DFT results

| Formula | Symmetry | System | Theory | Remark | Defect formation enthalpy ΔH_f [eV] |
|---|---|---|---|---|---|
| Sn3TaS2Se6 | P3m1 | neutral vacancy on the selenium sublattice (site 1 of 6), 48-atom cell, from the pure elements | DFT (r2SCAN) | doubtful: it includes the strain energy of another functional's geometry | 1.80 |
| CsCl-type PdSc | - | neutral oxygen in an interstitial position, 32-atom cell, Sc-rich | DFT (PBEsol) | - | -3.66 |
| Co4TaSc3 | P4/mmm | neutral scandium-on-tantalum antisite defect, 32-atom cell, from the pure elements | SevenNet-l3i5 (machine-learned potential) | - | -0.32 |
| Ga4InN5 | Cm | neutral vacancy on the nitrogen sublattice (site 4 of 5), 30-atom cell, from the pure elements | DFT (PBEsol) | - | 2.36 |
| Sc5Ge3 | Fmmm | neutral hydrogen in an interstitial position, 32-atom cell, Ge-rich | r2SCAN+D3(BJ)-ATM | - | -1.18 |
| Ba6AgN | R-3 | neutral C interstitial, 32-atom cell, from the pure elements | PET-MAD-S 1.6 (machine-learned potential) | - | -0.37 |
| TiZr2Hf2Se10 | P3m1 | neutral vacancy on the selenium sublattice (site 10 of 10), 45-atom cell, from the pure elements | rVV10 | - | 3.48 |
| MgB2C2 | Pnnm | neutral vacancy on the magnesium sublattice, 60-atom cell, from the pure elements | MS1 | doubtful: it includes the strain energy of another functional's geometry | 2.88 |